| crystal | symmetry | method | result |
|---|---|---|---|
| Pb3CdCa5 | No. 193 | DFT (r2SCAN) | unscreened Drude plasma frequency ħω_p 2.66 eV; minimum unscreened plasma energy over polarizations 2.00 eV; lowest bulk plasmon energy 11.38 eV; total solar absorptance of an opaque surface 46 %; luminous transmittance of a 10 nm thick film 24 %; bandwidth of hyperbolic dispersion 0.00 eV |
| In3Ga4Sn2 | P-1 | DFT (r2SCAN) | unscreened Drude plasma frequency ħω_p 6.36 eV; minimum unscreened plasma energy over polarizations 5.15 eV; lowest bulk plasmon energy 12.49 eV; negative of the ratio of the real to the imaginary part of the permittivity at 633 nm 1.2; total solar absorptance of an opaque surface 18 %; luminous transmittance of a 10 nm thick film 12 % |
| Ga3PdCo2 | No. 123 | DFT (r2SCAN) | unscreened Drude plasma frequency ħω_p 5.90 eV; minimum unscreened plasma energy over polarizations 4.91 eV; lowest bulk plasmon energy 18.38 eV; total solar absorptance of an opaque surface 44 %; luminous transmittance of a 10 nm thick film 37 %; bandwidth of hyperbolic dispersion 0.00 eV |
| Ta2Sr2O5N | No. 123 | DFT (r2SCAN) | unscreened Drude plasma frequency ħω_p 3.84 eV; minimum unscreened plasma energy over polarizations 3.76 eV; lowest bulk plasmon energy 1.72 eV; transparency window width above the plasmon energy 2.14 eV; total solar absorptance of an opaque surface 54 %; luminous transmittance of a 10 nm thick film 94 % |
| Al2Ni4Y2La | No. 12 | DFT (r2SCAN) | unscreened Drude plasma frequency ħω_p 3.21 eV; minimum unscreened plasma energy over polarizations 2.34 eV; lowest bulk plasmon energy 13.04 eV; negative of the ratio of the real to the imaginary part of the permittivity at 633 nm 0.27; total solar absorptance of an opaque surface 39 %; luminous transmittance of a 10 nm thick film 28 % |
| Sc3AuAl3Si2 | P-62m | DFT (r2SCAN) | unscreened Drude plasma frequency ħω_p 3.32 eV; minimum unscreened plasma energy over polarizations 2.14 eV; lowest bulk plasmon energy 15.58 eV; total solar absorptance of an opaque surface 46 %; luminous transmittance of a 10 nm thick film 19 %; bandwidth of hyperbolic dispersion 0.00 eV |
| Nb3S | I-42m | DFT (r2SCAN) | unscreened Drude plasma frequency ħω_p 2.20 eV; minimum unscreened plasma energy over polarizations 1.86 eV; lowest bulk plasmon energy 22.10 eV; negative of the ratio of the real to the imaginary part of the permittivity at 633 nm 0.03; total solar absorptance of an opaque surface 37 %; luminous transmittance of a 10 nm thick film 14 % |
| CuRh9W2 | No. 123 | DFT (r2SCAN) | unscreened Drude plasma frequency ħω_p 5.16 eV; minimum unscreened plasma energy over polarizations 4.22 eV; lowest bulk plasmon energy 9.80 eV; negative of the ratio of the real to the imaginary part of the permittivity at 633 nm 0.04; total solar absorptance of an opaque surface 30 %; luminous transmittance of a 10 nm thick film 7 % |
| Pt4PdZr | No. 63 | DFT (r2SCAN) | unscreened Drude plasma frequency ħω_p 3.97 eV; minimum unscreened plasma energy over polarizations 3.50 eV; total solar absorptance of an opaque surface 38 %; luminous transmittance of a 10 nm thick film 18 %; bandwidth of hyperbolic dispersion 0.00 eV; mean imaginary part of the interband dielectric function from 800 to 2500 nm 51 |
| Ga2Pt2PdY | No. 164 | DFT (r2SCAN) | unscreened Drude plasma frequency ħω_p 5.87 eV; minimum unscreened plasma energy over polarizations 4.33 eV; lowest bulk plasmon energy 13.81 eV; negative of the ratio of the real to the imaginary part of the permittivity at 633 nm 0.45; total solar absorptance of an opaque surface 34 %; luminous transmittance of a 10 nm thick film 32 % |
| Au6In5 | Cmmm | DFT (r2SCAN) | unscreened Drude plasma frequency ħω_p 6.27 eV; minimum unscreened plasma energy over polarizations 5.34 eV; lowest bulk plasmon energy 10.36 eV; negative of the ratio of the real to the imaginary part of the permittivity at 633 nm 1.6; total solar absorptance of an opaque surface 18 %; luminous transmittance of a 10 nm thick film 22 % |
| Ga4Zn3CuY2 | No. 115 | DFT (r2SCAN) | unscreened Drude plasma frequency ħω_p 5.29 eV; minimum unscreened plasma energy over polarizations 5.03 eV; lowest bulk plasmon energy 13.93 eV; negative of the ratio of the real to the imaginary part of the permittivity at 633 nm 0.05; total solar absorptance of an opaque surface 39 %; luminous transmittance of a 10 nm thick film 21 % |